At the LDA level, Sb_Se in Zn3Se2Te (Imm2) (on 1 of 10 sublattice sites) shows a calculated widest gap near the Fermi level of 0.762 eV and a calculated gap between filled and empty levels of 0.000 eV. According to HSE06, RuLaBa2S2O4 (I4/mmm) (remark: not the ground state; doubtful: it includes the strain energy of another functional's geometry) has an energy of mixing from Ba2LaRuO6 and Ba2LaRuS6 in the Fm-3m structure of 111.0 meV/atom. According to PBEsol, SnZnY2 (P21/m) has a lowest optical phonon at the zone centre (negative if imaginary) of 62.65 cm⁻¹. According to HSE06, a (110) slab of AlNiP (approximately 12 Å thick, indexed in the ordered unit cell, with In on the outermost Al sites) has a work function of 4.21 eV.